PBEsol gives MgCu₂GeTe₄ (Fmm2) a volume of 27.9 Å³/atom.

MS2 gives SrTiSb₂ (R-3m) (remark: doubtful: it includes the strain energy of another functional's geometry) a formation energy of -0.68 eV/atom.